With DD-r2SCAN, we obtain for an interstitial fluorine atom (F_i) in bixbyite In2O3 (net spin 1 μB at charge 0 and 0 μB at charge -1) (remark: one vibration describes it poorly; such barriers missed their lab check, and real ones can be far lower) a classical electron trapping barrier from configuration-coordinate potential energy curves, defect charge 0 before capture of 0.01 eV.
Calculations on Au on Si's site next to interstitial C in diamond cubic Si in Fd-3m (net spin 0 μB at charge -1 and 1 μB at charge -2) with DD-r2SCAN (remark: the same atoms are lower as another defect; the spin is unsure; may be a broken-symmetry spin state; from an extrapolated curve; such barriers missed their lab check, and real ones can be far lower) yield a classical hole trapping barrier from configuration-coordinate potential energy curves, defect charge -2 before capture of 2.47 eV.
Calculations on O on C's site next to interstitial H in 4H-SiC in P63mc (on the hexagonal site of C, net spin 0 μB at charge +3 and 1 μB at charge +2) with DD-r2SCAN (remark: one charge is never the lowest (negative U); the pair isn't bound at some charges; one vibration describes it poorly; such barriers missed their lab check, and real ones can be far lower) yield a classical hole trapping barrier from configuration-coordinate potential energy curves, defect charge +2 before capture of 0.31 eV and a hole capture barrier from Marcus theory (initial charge state +2) of 0.10 eV.
With r²SCAN, we obtain for manganese substituting for aluminum (MnAl) in sapphire (Al2O3) (net spin 4 μB at charge 0 and 5 μB at charge -1) (remark: from an extrapolated curve; such barriers missed their lab check, and real ones can be far lower) a classical hole trapping barrier from configuration-coordinate potential energy curves, defect charge -1 before capture of 0.68 eV.